With r²SCAN, we obtain for B2MnMo [Pmmn] a bulk modulus of 273 GPa.
With r²SCAN, we obtain for Mn3N [P6_322] a maximum atomic magnetic moment μ_max of 3.11 Bohr magnetons, a magnetisation μ_0M of 0.00 T, a magnitude of the spin polarization at the Fermi level of 0.00 % and a magnetic energy difference ΔE = E_other − E_FM (lowest-energy other order) of -100 meV per magnetic atom.
Calculations on ordered CuGaSe0.5S1.5 [C2] with r²SCAN yield a formation energy per atom of -0.67 eV per atom.
With r²SCAN, we obtain for As2K2MgMoO10 [P1] a formation energy per atom of -2.01 eV per atom.
Calculations on AlPt2Tb [Pnma] with r²SCAN yield a ρ_calc of 12.91 g/cm^3, a formation energy with respect to competing phases of 52 meV atom⁻¹ and a density of states at the Fermi level of 0.47 per eV per atom.
With DFT-LDA, we obtain for a (111)-oriented surface of L12 scandium trialuminide a surface energy σ of 1.48 J/m².
Calculations on Na3Te4U [P2/c] with r²SCAN yield a formation energy per atom of -1.07 eV per atom.
Calculations on cubic hafnium(IV) nitride with r²SCAN yield a formation energy per atom of -1.79 eV per atom.
With HSE06 with spin-orbit coupling where it matters, averaged at 300 K, over all directions, we obtain for AsIn3Te3 [Cm] (carriers: both) an average hole effective mass (HSE06) of 0.37 m₀.
As measured, LiNbO3 (R3c) has a band gap of 4.0 eV (approximate value). Calculations on rhombohedral lithium niobate [R3c] with G₀W₀@r2SCAN yield a theoretical QP gap at the G0W0 level of 5.38 eV.
Calculations on the (112) surface of ZrAl2Si [I-4m2] with RPBE (remark: on (112), with the saddle 0.01 eV below the gas) yield a dissociative adsorption barrier of gas-phase H2 (RPBE) of 0.00 eV.
Calculations on a (010)-oriented surface of CdCu2GeSeTe3 [Cm] with r²SCAN yield a r²SCAN adsorption energy E_ads of molecularly adsorbed H2 of -0.07 eV.